Task: estimate the DFT-r2SCAN result for Zn₂Rh (No. 141).
Answer: ε″ (interband, 3 eV) 9.8 and ε″ (interband, 5 eV) 9.8

Task: estimate the DFT-r2SCAN result for Ga₃Au₃Ca (No. 11).
Answer: ε″ (interband, 3 eV) 9.7 and ε″ (interband, 5 eV) 5.1

Task: estimate the DFT-r2SCAN result for PtHfSi₂ (No. 63).
Answer: ε″ (interband, 3 eV) 14 and ε″ (interband, 5 eV) 9.5

Task: estimate the r2SCAN+rVV10 result for CaLaCu (I4mm).
Answer: ε″ (interband, 3 eV) 6.6 and ε″ (interband, 5 eV) 5.6

Q: What does DFT-r2SCAN give for FeNiRuGe (F-43m)?
A: The ε″ (interband, 3 eV) is 21 and the ε″ (interband, 5 eV) is 8.7.

Q: What does DFT-r2SCAN give for AlCuLaCa (No. 216)?
A: The ε″ (interband, 3 eV) is 6.0 and the ε″ (interband, 5 eV) is 5.8.

Task: estimate the DFT-r2SCAN result for Ru₂NaP₂ (No. 139).
Answer: ε″ (interband, 3 eV) 13 and ε″ (interband, 5 eV) 9.5

Q: What does DFT-r2SCAN give for Ru₅Sc₆Sb (No. 71)?
A: The ε″ (interband, 3 eV) is 16 and the ε″ (interband, 5 eV) is 12.